First-principles data

r2SCAN predicts that orthorhombic Hf₂CuGa (Amm2, orthorhombic) has a nearest neighbours (Cu–Ga) of 2.49 Å, a nearest neighbours (Hf–Cu) of 2.77 Å and a nearest neighbours (Hf–Ga) of 2.78 Å.

r2SCAN+rVV10 gives monoclinic selenium monosulfide (SeS) (C2, monoclinic) a nearest neighbours (S–S) of 1.97 Å and a nearest neighbours (Se–Se) of 2.26 Å.

r2SCAN gives triclinic Li₂HP₃O₉ (P1, triclinic) a nearest neighbours (H–O) of 1.04 Å, a nearest neighbours (P–O) of 1.48 Å and a nearest neighbours (Li–O) of 2.05 Å.

r2SCAN+rVV10 gives orthorhombic thallium calcium bromide (TlCaBr₃) (Cmcm, orthorhombic) a nearest neighbours (Ca–Br) of 2.85 Å and a nearest neighbours (Tl–Br) of 3.26 Å.

r2SCAN gives tetragonal LaNiC (P4₂/mmc, tetragonal) a nearest neighbours (Ni–C) of 1.84 Å and a nearest neighbours (La–C) of 2.66 Å.

r2SCAN+U predicts that NiAu2ScO6 (C2/c) has a nearest neighbours (Ni–O) of 1.93 Å, a nearest neighbours (Au–O) of 1.97 Å and a nearest neighbours (Sc–O) of 2.03 Å.

r2SCAN gives NiRu3P8 (P2/m) a nearest neighbours (P–P) of 2.22 Å, a nearest neighbours (Ni–P) of 2.29 Å and a nearest neighbours (Ru–P) of 2.34 Å.

r2SCAN predicts that orthorhombic La₃Fe₂Ga₉ (Immm, orthorhombic) has a nearest neighbours (Fe–Ga) of 2.51 Å, a nearest neighbours (Ga–Ga) of 2.61 Å and a nearest neighbours (La–Ga) of 3.17 Å.